Computed values

Formula & Symmetry & Functional & Result \\
\hline
In$_{4}$AlAs$_{5}$ & #160 & PET-OMAD-S (machine-learned potential) & second-order elastic constant C$_{44}$ 22.50 GPa; ν (Hill average) 0.295; Vickers hardness H$_{V}$ from an empirical formula 3.933 GPa; v$_{L}$ (polycrystal) 4.126 km/s; transverse elastic wave velocity in the polycrystal 2.224 km/s; elastic-constant Debye temperature T$_{D}$ 245.9 K \\
Cd$_{2}$HgS$_{2}$Te & #156 & Stillinger-Weber (force field) & second-order elastic constant C$_{44}$ 24.50 GPa; ν (Hill average) 0.298; v$_{L}$ (polycrystal) 3.787 km/s; transverse elastic wave velocity in the polycrystal 2.030 km/s; elastic-constant Debye temperature T$_{D}$ 223.2 K \\
InAl$_{2}$GaO$_{6}$ & #146 & PBE & second-order elastic constant C$_{44}$ 88.20 GPa; highest zone-center phonon frequency of the computed cell 670.5 cm^-1; mixing enthalpy with respect to R3 InAl$_{3}$O$_{6}$ and R3 InGa$_{3}$O$_{6}$ 0.633 meV atom⁻¹; ν (Hill average) 0.276; v$_{L}$ (polycrystal) 7.660 km/s; transverse elastic wave velocity in the polycrystal 4.262 km/s \\
In$_{2}$GaTe$_{3}$ & #164 & MACE-MPA-0 (machine-learned potential) & second-order elastic constant C$_{44}$ 21.00 GPa; ν (Hill average) 0.298 \\
PdIr3Co12 & P-6m2 & SevenNet-l3i5 (machine-learned potential) & second-order elastic constant C$_{44}$ 61.77 GPa; highest zone-center phonon frequency of the computed cell 289.1 cm^-1; mixing enthalpy with respect to P-6m2 IrCo$_{3}$ and P-6m2 PdCo$_{3}$ 14.00 meV atom⁻¹; ν (Hill average) 0.342; v$_{L}$ (polycrystal) 5.116 km/s; transverse elastic wave velocity in the polycrystal 2.509 km/s \\
Mg3Sn & P63/mmc & MACE-MPA-0 (machine-learned potential) & second-order elastic constant C$_{44}$ 11.62 GPa; ν (Hill average) 0.356; v$_{L}$ (polycrystal) 4.148 km/s; transverse elastic wave velocity in the polycrystal 1.963 km/s; elastic-constant Debye temperature T$_{D}$ 232.0 K \\
YScN$_{2}$ & #123 & PET-MAD-S 1.6 (machine-learned potential) & second-order elastic constant C$_{44}$ 138.1 GPa; ν (Hill average) 0.172; v$_{L}$ (polycrystal) 8.187 km/s; transverse elastic wave velocity in the polycrystal 5.154 km/s; elastic-constant Debye temperature T$_{D}$ 715.7 K \\
Si3Ge & P-4m2 & PBEsol & second-order elastic constant C$_{44}$ 71.54 GPa \\
CoNi$_{3}$Ag$_{4}$Cu$_{8}$ & #156 & EAM (force field) & second-order elastic constant C$_{44}$ 27.10 GPa; highest zone-center phonon frequency of the computed cell 257.1 cm^-1; mixing enthalpy with respect to P3m1 CoAgCu$_{2}$ and P3m1 NiAgCu$_{2}$ 0.154 meV atom⁻¹; ν (Hill average) 0.385; v$_{L}$ (polycrystal) 4.198 km/s; transverse elastic wave velocity in the polycrystal 1.815 km/s \\
InAlO$_{3}$ & #155 & PBEsol & second-order elastic constant C$_{44}$ 82.99 GPa; ν (Hill average) 0.305; v$_{L}$ (polycrystal) 7.346 km/s; transverse elastic wave velocity in the polycrystal 3.891 km/s; elastic-constant Debye temperature T$_{D}$ 589.6 K \\
MgZnO$_{2}$ & #156 & vdW-DF2 & second-order elastic constant C$_{44}$ 49.94 GPa; ν (Hill average) 0.315; v$_{L}$ (polycrystal) 6.741 km/s; transverse elastic wave velocity in the polycrystal 3.506 km/s; elastic-constant Debye temperature T$_{D}$ 498.5 K \\
Ga2AlP2As & P3m1 & PET-MAD-S 1.6 (machine-learned potential) & second-order elastic constant C$_{44}$ 40.32 GPa \\